- monoclinic ZrO2 [P2_1/c], chlorine at the oxygen position next to yttrium at the zirconium position, charge 0, on the O site with 3 Zr at 2.05 to 2.16 Å, atom: Cl with 4 Zr at 2.44 to 3.28 Å, 9 O at 2.62 to 3.02 Å and 1 Y at 2.69 Å, part of the defect: r2SCAN ΔSCF (remark: such values missed their lab check, which had only other elements) ΔEB(Cl 2p) relative to Cl_O (q = +1) -0.25 eV, initial-state Cl 2p binding-energy shift with respect to the Cl_O defect with charge +1 -0.29 eV, final-state component of the Cl 2p CLS (vs. Cl_O with q = +1) 0.04 eV